SiO2(101) (α-cristobalite, 4.9 single silanols/nm²), band of the Si-O stretch of OH bonded to Si (mixed with the bend of OH bonded to Si; motion of the slab's own bonds; 5 modes per cell) at the reacting site before the step O-SiMe3* + Sn(NMe2)4 → O-Sn(NMe2)3* + SiMe3(NMe2) (earlier: SiMe3(NMe2) binds at O-H and loses NMe2 as HNMe2), 1.6 nm² cell by rev-vdW-DF2 → mean length of the bonds involved in the stretch 1.644 Å